Calculated properties

GaN (gallium(III) nitride), nearest-neighbor Li_Ga–Fe_Ga pair, charge +1, spin 3, about Cs symmetry, nucleus: Fe with 4 N at 1.84 to 1.95 Å, part of the defect and with the most spin by HSE06 (remark: may be spin-contaminated) → atomic spin population (Voronoi partitioning) 3.778 electrons, spin-up minus spin-down s occupation in the atom's PAW sphere 0.018 electrons, atomic p spin population ρp (PAW sphere) 0.067 electrons, atomic d spin population ρd (PAW sphere) 3.610 electrons
amorphous In-Ga-Zn oxide (In:Ga:Zn = 3:1:2), O atom (neighbours In at 2.09 Å (which has 5 O), In at 2.10 Å (5 O), In at 2.15 Å (5 O)), defect-free, quenched sample 6, 1 eV broadening, energy scale calibrated to ZnO's measured peak by LAK with a full core hole on r2SCAN geometries (remark: not checked against measurements; a learned potential made the glass) → O K-edge XAS peak cross-section (1st of 5 peaks) 1.18 Mb, O K-edge XAS peak cross-section (peak 2 of 5) 0.66 Mb, O K-edge NEXAFS cross section at the 3rd of 5 maxima 0.68 Mb, O K-edge absorption cross section at the 4th of 5 peaks 0.33 Mb, O K-edge absorption cross section at the 5th of 5 peaks 0.43 Mb
InAs (indium(III) arsenide), Zn_i, charge +2, no free-carrier scattering, 1e20 defects/cm³ by r2SCAN + T-matrix and Boltzmann transport (remark: this method missed its lab check on dopants that give free carriers; the defect's scattering is probably a little low; the host's gap nearly or wholly closes in this functional) → lattice thermal conductivity reduction at 300 K 39 %, increase in thermal resistivity at 300 K 26 m K/kW
bromellite (beryllia), vacancy-assisted diffusion of substitutional Na on Be sites, path: the lowest for long-range travel within one plane, charge -3 by PBEsol (remark: the pair may not be bound; not checked against measurements) → activation energy for migration 1.85 eV, ΔVm (> 0 if the migration barrier rises under compression) 1.9 Å³, biaxial strain sensitivity of the activation energy for migration, (001) plane, tension positive -89 meV/%, minimum strain derivative of the migration barrier over orientations, uniaxial stress along [100] (tensile strain positive) -81 meV/%, upper limit over orientations of the slope of hopping barrier versus tensile strain, uniaxial loading along [100] 5 meV/%
Si vacancy containing 4 H atoms close to the interface between Si2N2O and the underlying Si(001), 3.5 Å into the Si from interface 1 by HSE06 (remark: one site in one model; a broken-symmetry spin state; not checked against measurements) → total detachment energy of 4 H to free atoms at unchanged charge state 0 12.95 eV, energy gained on binding 4 isolated hydrogen atoms, Fermi level at the VBM of Si 12.88 eV, Eb relative to 4 isolated H atoms (Eb > 0 if bound), EF at midgap of Si 12.95 eV
Y2Si2O7 (amorphous), reaction Si-O + NH3 → Si-NH2 + H-O of one molecule with one Si-O bond, at one 1.65 Å bond picked for a low product, with the attacked Si bonded to 4 O, and the leaving O to 1 Si and 2 Y at angles of 92° and 122° to the bond, in the product by r2SCAN+rVV10 (remark: a learned potential made the glass; other bonds change too) → attacked-Si Bader charge 3.18 e, Bader charge q(O) of the leaving atom -1.37 e, net atomic charge of the molecule's N from Bader analysis -1.73 e, atoms-in-molecules (AIM) net charge of the transferred hydrogen 0.63 e
B2H6/wz-ZnO(10-10) (clean), coverage 0.75 per nm², reacted: 1 of its B on 1 O, 1 of its H on 1 Zn, 1 of its B on 1 Zn, rearranged, and in the adsorbate 1 B-H bond opened by ωB97M-V//r2SCAN+rVV10 (remark: not checked against measurements; other products may be lower) → reactive adsorption energy relative to the gas-phase molecule (negative = exothermic) -1.80 eV
•N≡Ga3 dangling bond with an added F, near the interface of Al2SiO5 on GaN(0001), 1.2 Å into the GaN from interface 2, the N face, (000-1), of GaN against Al2SiO5 by HISS (remark: one site in one model; the site was built around H, so may be tight; a lower structure may be missing; the passivant doesn't stay bonded at the defect; the defect moves or rebonds away from this site; its depth differs with its charge; not checked against measurements) → fluorine binding energy (positive when bound, relative to the free atom) for a charge-conserving reaction at q = -1 3.56 eV, energy gain on capture of a neutral F atom from vacuum (Fermi level at the centre of the GaN gap, positive if exothermic) 3.49 eV, F binding energy Eb (free-atom reference, positive if bound, EF at the GaN CBM) 4.99 eV
H-terminated Si(110) (apart from the reaction site), band of the Si-H stretch of SiH bonded to three Si (4 modes per cell) beside the reacting site before the step SiCl4(g) → SiCl3* + Cl* (at two bonded surface atoms (bare Si and bare Si)), 1.3 nm² cell by PBEsol (remark: not checked against measurements) → infrared band strength per cell for out-of-plane polarisation 29 km/mol
the gas-phase reaction TiCpCl3 → TiCl3 + Cp by a collision-limit estimate on CCSD(T)//PBE0-D3(BJ) (remark: not checked against measurements) → upper limit of log10 k∞ (k∞ in s⁻¹) at 200 °C -16.5, upper limit of log10 k∞ (k∞ in s⁻¹) at 300 °C -10.2, upper limit of log10 k∞ (k∞ in s⁻¹) at 400 °C -5.8
amorphous In-Ga-Zn-O (In:Ga:Zn = 3:1:1), Zn atom (bonded to 4 O; 3.26 Å from the defect) at interstitial H (charge -1; as a hydroxyl; nearest metals Ga at 2.5 Å, In at 2.6 Å, In at 2.7 Å, Zn at 2.8 Å and In at 2.8 Å) by LAK on r2SCAN geometries (remark: such values missed their lab check; a learned potential made the glass; it may ionize in a larger cell; metals trap two of the electrons, and in HSE06 such forms are almost never as stable as charge +1) → QCC C_Q for Zn-67 -27.0 MHz
HI* → H* + I* on Si-terminated TaSi2(10-12) with 6.5 I/nm² preadsorbed, 1.53 nm² cell by RPBE//rev-vdW-DF2 (remark: the barrier may be too high, as the path starts above the reactants' lowest state; the layer rearranges into a higher form than its reference, and a lower one may exist; the search may have missed a lower arrangement of the layer) → energy of the activated complex relative to the reactant in the gas phase 1.63 eV, difference in gas-referenced transition-state energy between the covered and clean surfaces (covered − clean) 1.50 eV
amorphous oxide of Ga and Zn in the atomic ratio 1:2, O atom (bonded to 4 Zn; 3.18 Å from the defect) at interstitial H (charge +1; as a hydroxyl; nearest metals Zn at 2.3 Å, Zn at 2.4 Å, Ga at 2.5 Å, Zn at 2.5 Å and Zn at 2.5 Å) by HSE06 on r2SCAN geometries (remark: such values missed their lab check; a learned potential made the glass) → oxygen-17 quadrupolar coupling C_Q -2.38 MHz
protonolysis reaction GaF3 + CH3C(O)OH → Ga(CH3C(O)O)F2 + HF in the gas phase by ωB97M-V//ωB97X-D3(BJ) → Eckart-barrier tunneling enhancement factor at the highest saddle point at 100 °C 1, Eckart-barrier tunneling enhancement factor at the highest saddle point at 200 °C 1, Eckart-barrier tunneling enhancement factor at the highest saddle point at 300 °C 1, Eckart-barrier tunneling enhancement factor at the highest saddle point at 400 °C 1
gas-phase dissociative ionization e⁻ + Ti(NCO)(NMe2)3 → Ti(NCO)(NMe2)2⁺ + NMe2 + 2 e⁻ by B2GP-PLYP-D3(BJ)//ωB97X-D3(BJ) (remark: not checked against measurements) → Eth (thermochemical, 0 K) 9.80 eV
AlN (aluminium nitride), Mo_Al, charge +1, spin 1, about C3v symmetry, nucleus: Al with 4 N at 1.86 to 1.92 Å, 3.0 Å from the atom with the most spin, mean of 3 alike by r2SCAN on HSE06 geometries (remark: the isotropic part lacks core polarization) → isotropic ²⁷Al HFCC 16.4 MHz, axial part b of the aluminum-27 hyperfine interaction (A∥ = A_iso + 2b) 1.02 MHz